Simulation summary

- W2MoReS8 in Pmm2, #25, neutral vacant tungsten site (site 2 of 2), 24-atom supercell: r2SCAN (remark: doubtful: the cells may differ in a second way, such as a distortion that only some of them made, so their differences needn't come from the stated change) density of states within about 0.4 eV of the Fermi level 0.479 states/eV per atom
- MoW2O9 in Cmmm, #65: PBE elastic Debye temperature 594.3 K